Task: estimate the PBE result for Sc$_3$Al$_2$N$_5$ (space group Immm, no. 71) (remark: doubtful: it includes the strain energy of another functional's geometry).
Answer: energy of formation -1.55 eV/atom

Q: What does PBEsol give for CaSrFeBiO$_6$ (space group F$\bar{4}$3m, no. 216) (remark: not the ground state)?
A: The energy of formation is -1.87 eV/atom.

Task: estimate the PBE+U result for Na2MgFeF7 (space group Imma).
Answer: energy of formation -3.15 eV/atom

Task: estimate the revPBE result for InGaAlN3 (space group Imm2).
Answer: energy of formation -0.03 eV/atom

Task: estimate the MS2 result for SnSiO$_4$ (space group Cmmm, no. 65) (remark: doubtful: it includes the strain energy of another functional's geometry).
Answer: energy of formation -2.07 eV/atom

Task: estimate the PBEsol result for Cd$_3$SeTe$_2$ (space group Immm, no. 71).
Answer: energy of formation -0.32 eV/atom

Q: What does PBEsol give for ScAl$_2$N$_3$ (space group Cm, no. 8) (remark: doubtful: it includes the strain energy of another functional's geometry)?
A: The energy of formation is -1.49 eV/atom.

Task: estimate the PBE+D3(BJ) result for Hf3V2Se6Te4 (space group P3m1).
Answer: energy of formation -0.89 eV/atom

Task: estimate the r2SCAN result for Mg$_3$Zn$_5$Te$_8$ (space group Pm, no. 6).
Answer: energy of formation -0.74 eV/atom

Q: What does AM05 give for CuBiS$_2$ (space group R3m, no. 160)?
A: The energy of formation is -0.05 eV/atom.
As measured, CuBiS2 (Pnma) has a formation enthalpy of -138.2 kJ/mol (298 K, EMF).

Task: estimate the r2SCAN result for SnMoS$_4$ (space group P2/m, no. 10) (remark: doubtful: it includes the strain energy of another functional's geometry).
Answer: energy of formation -0.50 eV/atom

Q: What does PBE give for TiVSi2 (space group Cmmm)?
A: The energy of formation is -0.41 eV/atom.

Q: What does LDA give for CdHgSSe (space group Pmm2, no. 25) (remark: doubtful: it includes the strain energy of another functional's geometry)?
A: The energy of formation is -0.41 eV/atom.

Q: What does r2SCAN give for Nb2Mo3Co3 (space group Amm2) (remark: doubtful: it includes the strain energy of another functional's geometry)?
A: The energy of formation is 0.30 eV/atom.

Q: What does MACE-MPA-0 (machine-learned potential) give for In$_3$Ga$_2$Sb$_4$As (space group R3m, no. 160)?
A: The energy of formation is -0.12 eV/atom.

Q: What does PET-OMAD-S (machine-learned potential) give for Cd$_2$HgS$_2$Se (space group P3m1, no. 156)?
A: The energy of formation is -0.47 eV/atom.

Task: estimate the r2SCAN+rVV10 result for Co$_2$Ru$_3$Si$_{10}$ (space group I4/mmm, no. 139).
Answer: energy of formation -0.33 eV/atom

Task: estimate the MACE-MPA-0 (machine-learned potential) result for Zr$_2$Sn$_3$O$_{10}$ (space group Cmmm, no. 65).
Answer: energy of formation -2.46 eV/atom

Task: estimate the rSCAN result for Ag$_6$InSn (space group P4/mmm, no. 123) (remark: doubtful: it includes the strain energy of another functional's geometry).
Answer: energy of formation 0.00 eV/atom

Task: estimate the SevenNet-l3i5 (machine-learned potential) result for LaBiAl$_2$O$_6$ (space group R32, no. 155).
Answer: energy of formation -2.68 eV/atom

Task: estimate the LDA result for Ni$_3$In$_2$PBr (space group R3m, no. 160).
Answer: energy of formation -0.32 eV/atom

Task: estimate the vdW-DF-cx result for TiMoSe2Te2 (space group P3m1) (remark: doubtful: it includes the strain energy of another functional's geometry).
Answer: energy of formation -0.62 eV/atom

Q: What does r2SCAN give for ScNb3Al12 (space group P4mm)?
A: The energy of formation is -0.42 eV/atom.

Q: What does PW91+SOC give for a sheet of NbWS4 (remark: doubtful: it includes the strain energy of another functional's geometry)?
A: The energy of formation is -0.93 eV/atom.